Computed values

formula & space group & case & method & theoretical band gap [eV] \\
\hline
trigonal SrGaSiH & P3m1, #156 & +1.2% biaxial strain in the (10-10) plane & GW (G0W0 from HSE06) & 1.12 \\